crystal & space group & functional & result \\
\hline
monoclinic Al4As8B3Ga & Cm & DFT-PBEsol & heat of formation -0.07 eV atom⁻¹ \\
trigonal As4Ga3In3P2 & P3m1 & PBE0 & calculated lowest direct band-gap energy E_dir 1.495 eV \\